DFT results

r2SCAN+rVV10 predicts that La2VTe4 in No. 62 has a formation energy per atom of -1.46 eV/atom. HSE06 hybrid DFT predicts that Fr5BiH2 in No. 140 has a calculated direct band gap of 0.66 eV. r2SCAN meta-GGA predicts that Mn2Ir(151) in No. 65 has an E_surf of 2.35 J/m2. r2SCAN+U gives ZrV2O6 in C2/m a D_calc of 4.74 g/cc and a formation energy with respect to competing phases of 64 meV atom⁻¹.